DFT results

Within r2SCAN + SOC, electrons in the conduction band of Ag2MgGeO4 (I-4) (remark: The undoped crystal's own electrons and holes change the coefficient by 10 μV/K or more up to 10¹⁸ per cm³ at 900 K, and the second set's often at heavier doping and lower temperature too. Those values hang on the gap, and on giving electrons and holes the same relaxation time. r2SCAN usually makes a gap too narrow. HSE06 gives these bands a gap of 1.93 eV) is found to have a Seebeck coefficient at room temperature and a carrier concentration of 1e+18 cm⁻³ of -344 μV/K, a Seebeck coefficient at room temperature and a carrier concentration of 1e+19 cm⁻³ of -160 μV/K and a Seebeck coefficient at room temperature and a carrier concentration of 1e+20 cm⁻³ of -46 μV/K.
Holes in YScW2N6 (C2/c) was studied in r2SCAN + SOC, where its Seebeck coefficient at room temperature and a carrier concentration of 1e+18 cm⁻³ equals 557 μV/K, its Seebeck coefficient at room temperature and a carrier concentration of 1e+19 cm⁻³ equals 360 μV/K, its Seebeck coefficient at room temperature and a carrier concentration of 1e+20 cm⁻³ equals 177 μV/K and its Seebeck coefficient at room temperature and a carrier concentration of 1e+21 cm⁻³ equals 59 μV/K.
Holes in YWB4 (Pbam) was studied in r2SCAN + SOC (remark: The undoped crystal's own electrons and holes change the coefficient by 10 μV/K or more up to 10¹⁸ per cm³ at 300 K, up to 10¹⁹ at 600 K and up to 10²⁰ at 900 K, and the second set's often at heavier doping and lower temperature too. Those values, of which some even have their sign reversed, hang on the gap, and on giving electrons and holes the same relaxation time. r2SCAN usually makes a gap too narrow. HSE06 gives these bands a gap of 0.44 eV), where its Seebeck coefficient at room temperature and a carrier concentration of 1e+18 cm⁻³ equals 485 μV/K, its Seebeck coefficient at room temperature and a carrier concentration of 1e+19 cm⁻³ equals 322 μV/K, its Seebeck coefficient at room temperature and a carrier concentration of 1e+20 cm⁻³ equals 146 μV/K and its Seebeck coefficient at room temperature and a carrier concentration of 1e+21 cm⁻³ equals 41 μV/K.
Within r2SCAN + SOC, electrons in ZnAs2O4 (P21/c) is found to have a Seebeck coefficient at room temperature and a carrier concentration of 1e+18 cm⁻³ of -606 μV/K, a Seebeck coefficient at room temperature and a carrier concentration of 1e+19 cm⁻³ of -408 μV/K, a Seebeck coefficient at room temperature and a carrier concentration of 1e+20 cm⁻³ of -213 μV/K and a Seebeck coefficient at room temperature and a carrier concentration of 1e+21 cm⁻³ of -62 μV/K.
Within HSE06 + SOC, holes in LiIn(IO3)4 (P-1) is found to have a Seebeck coefficient at room temperature and a carrier concentration of 1e+18 cm⁻³ of 665 μV/K, a Seebeck coefficient at room temperature and a carrier concentration of 1e+19 cm⁻³ of 467 μV/K, a Seebeck coefficient at room temperature and a carrier concentration of 1e+20 cm⁻³ of 272 μV/K and a Seebeck coefficient at room temperature and a carrier concentration of 1e+21 cm⁻³ of 99 μV/K.
Within r2SCAN + SOC, holes in Zn2GaPN4 (I-4) is found to have a Seebeck coefficient at room temperature and a carrier concentration of 1e+18 cm⁻³ of 626 μV/K, a Seebeck coefficient at room temperature and a carrier concentration of 1e+19 cm⁻³ of 429 μV/K, a Seebeck coefficient at room temperature and a carrier concentration of 1e+20 cm⁻³ of 238 μV/K and a Seebeck coefficient at room temperature and a carrier concentration of 1e+21 cm⁻³ of 91 μV/K.
Within r2SCAN + SOC, holes in AgAsF6 (R-3) (remark: The holes are so heavy that they may hop rather than move in bands, which the calculation assumes) is found to have a Seebeck coefficient at room temperature and a carrier concentration of 1e+18 cm⁻³ of 890 μV/K, a Seebeck coefficient at room temperature and a carrier concentration of 1e+19 cm⁻³ of 692 μV/K, a Seebeck coefficient at room temperature and a carrier concentration of 1e+20 cm⁻³ of 493 μV/K and a Seebeck coefficient at room temperature and a carrier concentration of 1e+21 cm⁻³ of 293 μV/K.
Within HSE06 + SOC, holes in Ba4VN4 (P-1) is found to have a Seebeck coefficient at room temperature and a carrier concentration of 1e+18 cm⁻³ of 560 μV/K, a Seebeck coefficient at room temperature and a carrier concentration of 1e+19 cm⁻³ of 368 μV/K, a Seebeck coefficient at room temperature and a carrier concentration of 1e+20 cm⁻³ of 181 μV/K and a Seebeck coefficient at room temperature and a carrier concentration of 1e+21 cm⁻³ of 34 μV/K.